* orthorhombic AuLaBaSeS$_2$ (#63), negative charge carriers (e⁻): r2SCAN+SOC 300 K Seebeck coefficient when doped to 1e+18 carriers per cubic centimeter -549 μV/K, 300 K Seebeck coefficient when doped to 1e+19 carriers per cubic centimeter -352 μV/K, 300 K Seebeck coefficient when doped to 1e+20 carriers per cubic centimeter -168 μV/K, 300 K Seebeck coefficient when doped to 1e+21 carriers per cubic centimeter -46 μV/K
* tetragonal WSc$_2$O$_6$ (#136), holes: r2SCAN+SOC 300 K Seebeck coefficient when doped to 1e+18 carriers per cubic centimeter 590 μV/K, 300 K Seebeck coefficient when doped to 1e+19 carriers per cubic centimeter 393 μV/K, 300 K Seebeck coefficient when doped to 1e+20 carriers per cubic centimeter 203 μV/K, 300 K Seebeck coefficient when doped to 1e+21 carriers per cubic centimeter 59 μV/K
* hexagonal lanthanum chloride, holes: r2SCAN+SOC 300 K Seebeck coefficient when doped to 1e+18 carriers per cubic centimeter 709 μV/K, 300 K Seebeck coefficient when doped to 1e+19 carriers per cubic centimeter 511 μV/K, 300 K Seebeck coefficient when doped to 1e+20 carriers per cubic centimeter 315 μV/K, 300 K Seebeck coefficient when doped to 1e+21 carriers per cubic centimeter 130 μV/K
* orthorhombic ordered Cd$_{0.75}$Zn$_{0.25}$O (#65), holes: r2SCAN+SOC (remark: The undoped crystal's own electrons and holes change the coefficient by 10 μV/K or more up to 10¹⁹ per cm³ at 300 K, up to 10²⁰ at 600 K and up to 10²⁰ at 900 K, and the second set's often at heavier doping and lower temperature too. Those values, of which some even have their sign reversed, hang on the gap, and on giving electrons and holes the same relaxation time. r2SCAN usually makes a gap too narrow. HSE06 gives these bands a gap of 0.92 eV) 300 K Seebeck coefficient when doped to 1e+18 carriers per cubic centimeter -30 μV/K, 300 K Seebeck coefficient when doped to 1e+19 carriers per cubic centimeter 335 μV/K, 300 K Seebeck coefficient when doped to 1e+20 carriers per cubic centimeter 241 μV/K, 300 K Seebeck coefficient when doped to 1e+21 carriers per cubic centimeter 109 μV/K
* monoclinic C$_7$H$_6$CuIN$_4$ (#5), negative charge carriers (e⁻): r2SCAN+SOC (remark: The electrons are so heavy that they may hop rather than move in bands, which the calculation assumes) 300 K Seebeck coefficient when doped to 1e+18 carriers per cubic centimeter -773 μV/K, 300 K Seebeck coefficient when doped to 1e+19 carriers per cubic centimeter -574 μV/K, 300 K Seebeck coefficient when doped to 1e+20 carriers per cubic centimeter -375 μV/K, 300 K Seebeck coefficient when doped to 1e+21 carriers per cubic centimeter -167 μV/K
* D022 tantalum trialuminide, holes: r2SCAN+SOC (remark: The undoped crystal's own electrons and holes change the coefficient by 10 μV/K or more up to 10²¹ per cm³ at 300 K, up to 10²¹ at 600 K and up to 10²¹ at 900 K, and the second set's often at heavier doping and lower temperature too. Those values, of which some even have their sign reversed, hang on the overlap, and on giving electrons and holes the same relaxation time. HSE06 gives these bands no gap) 300 K Seebeck coefficient when doped to 1e+18 carriers per cubic centimeter -13 μV/K, 300 K Seebeck coefficient when doped to 1e+19 carriers per cubic centimeter -13 μV/K, 300 K Seebeck coefficient when doped to 1e+20 carriers per cubic centimeter -8 μV/K, 300 K Seebeck coefficient when doped to 1e+21 carriers per cubic centimeter 37 μV/K
* triclinic SnRb$_4$O$_4$ (#2), holes: r2SCAN+SOC (remark: The holes are so heavy that they may hop rather than move in bands, which the calculation assumes) 300 K Seebeck coefficient when doped to 1e+18 carriers per cubic centimeter 697 μV/K, 300 K Seebeck coefficient when doped to 1e+19 carriers per cubic centimeter 499 μV/K, 300 K Seebeck coefficient when doped to 1e+20 carriers per cubic centimeter 303 μV/K, 300 K Seebeck coefficient when doped to 1e+21 carriers per cubic centimeter 118 μV/K
* rhombohedral ScKO$_2$ (#166), negative charge carriers (e⁻): r2SCAN+SOC 300 K Seebeck coefficient when doped to 1e+18 carriers per cubic centimeter -573 μV/K, 300 K Seebeck coefficient when doped to 1e+19 carriers per cubic centimeter -376 μV/K, 300 K Seebeck coefficient when doped to 1e+20 carriers per cubic centimeter -188 μV/K, 300 K Seebeck coefficient when doped to 1e+21 carriers per cubic centimeter -56 μV/K
* rhombohedral TbNaS$_2$ (#166), negative charge carriers (e⁻): r2SCAN+SOC 300 K Seebeck coefficient when doped to 1e+18 carriers per cubic centimeter -533 μV/K, 300 K Seebeck coefficient when doped to 1e+19 carriers per cubic centimeter -336 μV/K, 300 K Seebeck coefficient when doped to 1e+20 carriers per cubic centimeter -154 μV/K, 300 K Seebeck coefficient when doped to 1e+21 carriers per cubic centimeter -42 μV/K
* cubic potassium hexafluoroaluminate (K$_3$AlF$_6$) (#225), negative charge carriers (e⁻): r2SCAN+SOC 300 K Seebeck coefficient when doped to 1e+18 carriers per cubic centimeter -418 μV/K, 300 K Seebeck coefficient when doped to 1e+19 carriers per cubic centimeter -226 μV/K, 300 K Seebeck coefficient when doped to 1e+20 carriers per cubic centimeter -75 μV/K
* monoclinic SrSiAs$_2$O$_8$ (#12), negative charge carriers (e⁻): r2SCAN+SOC 300 K Seebeck coefficient when doped to 1e+18 carriers per cubic centimeter -398 μV/K, 300 K Seebeck coefficient when doped to 1e+19 carriers per cubic centimeter -208 μV/K, 300 K Seebeck coefficient when doped to 1e+20 carriers per cubic centimeter -66 μV/K
* BaB4O7 (Pnma), electrons: r2SCAN+SOC 300 K Seebeck coefficient when doped to 1e+18 carriers per cubic centimeter -622 μV/K, 300 K Seebeck coefficient when doped to 1e+19 carriers per cubic centimeter -424 μV/K, 300 K Seebeck coefficient when doped to 1e+20 carriers per cubic centimeter -234 μV/K, 300 K Seebeck coefficient when doped to 1e+21 carriers per cubic centimeter -72 μV/K
* monoclinic Ta$_2$Zn$_2$O$_7$ (#15), negative charge carriers (e⁻): r2SCAN+SOC 300 K Seebeck coefficient when doped to 1e+18 carriers per cubic centimeter -594 μV/K, 300 K Seebeck coefficient when doped to 1e+19 carriers per cubic centimeter -397 μV/K, 300 K Seebeck coefficient when doped to 1e+20 carriers per cubic centimeter -206 μV/K, 300 K Seebeck coefficient when doped to 1e+21 carriers per cubic centimeter -56 μV/K
* orthorhombic SnPbS$_3$ (#62), holes: r2SCAN+SOC (remark: The undoped crystal's own electrons and holes change the coefficient by 10 μV/K or more up to 10¹⁸ per cm³ at 900 K, and the second set's often at heavier doping and lower temperature too. Those values hang on the gap, and on giving electrons and holes the same relaxation time. r2SCAN usually makes a gap too narrow. HSE06 gives these bands a gap of 1.56 eV) 300 K Seebeck coefficient when doped to 1e+18 carriers per cubic centimeter 530 μV/K, 300 K Seebeck coefficient when doped to 1e+19 carriers per cubic centimeter 333 μV/K, 300 K Seebeck coefficient when doped to 1e+20 carriers per cubic centimeter 147 μV/K, 300 K Seebeck coefficient when doped to 1e+21 carriers per cubic centimeter 23 μV/K
* Na2Mg(SeO4)2·2H2O (P-1), holes: r2SCAN+SOC (remark: The holes are so heavy that they may hop rather than move in bands, which the calculation assumes) 300 K Seebeck coefficient when doped to 1e+18 carriers per cubic centimeter 738 μV/K, 300 K Seebeck coefficient when doped to 1e+19 carriers per cubic centimeter 540 μV/K, 300 K Seebeck coefficient when doped to 1e+20 carriers per cubic centimeter 344 μV/K, 300 K Seebeck coefficient when doped to 1e+21 carriers per cubic centimeter 164 μV/K
* tetragonal CdAg$_2$SiTe$_4$ (#121), negative charge carriers (e⁻): HSE06+SOC 300 K Seebeck coefficient when doped to 1e+18 carriers per cubic centimeter -218 μV/K, 300 K Seebeck coefficient when doped to 1e+19 carriers per cubic centimeter -80 μV/K, 300 K Seebeck coefficient when doped to 1e+20 carriers per cubic centimeter -60 μV/K